Computed values

1. Na2Re2AsP (P4mm), +3% biaxial strain in the (001) plane, other dimensions held: PBE mean NN distance 2.677 Å, shortest As nearest-neighbour distance 2.558 Å, maximum first-shell bond length around arsenic 2.558 Å
2. Zr2SSe3, sheet: PBE mean NN distance 2.645 Å, thickness between the outermost atoms 3.262 Å, cell length a 3.771 Å, lattice parameter b 13.05 Å, mean bond length between the Zr site and its 6 nearest neighbours 2.672 Å
3. Ga5AlN6 (P3m1), on the lattice of In5AlN6: PBEsol mean NN distance 2.105 Å, mean bond length between the Ga site and its 4 nearest neighbours 2.126 Å
4. WMoO6 (Cmm2), +3% uniaxial strain along [001], other dimensions held: r²SCAN mean NN distance 1.773 Å, shortest Mo nearest-neighbour distance 1.717 Å, maximum first-shell bond length around molybdenum 1.800 Å
5. HfZrTi₂O₈ (Pmm2), shear strain of +3% between the [001] and [010] directions: PBEsol mean NN distance 1.978 Å, shortest Zr nearest-neighbour distance 2.021 Å, maximum first-shell bond length around zirconium 2.179 Å
6. SnSi₇C₈ (P3m1), (0001)-plane biaxial strain: +1.6%, cell clamped out of plane: r²SCAN mean NN distance 1.904 Å, shortest C nearest-neighbour distance 1.854 Å, maximum first-shell bond length around carbon 2.056 Å
7. VMoSeTe₃, isolated sheet, both in-plane lattice constants changed by +1.2%: PBEsol mean NN distance 2.595 Å, thickness between the outermost atoms 3.615 Å, shortest V nearest-neighbour distance 2.477 Å, maximum first-shell bond length around vanadium 2.698 Å
8. WMoN₂ (P6̄m2), keeping the TaMoN₂ lattice: PBE mean NN distance 2.187 Å, mean bond length between the W site and its 6 nearest neighbours 2.198 Å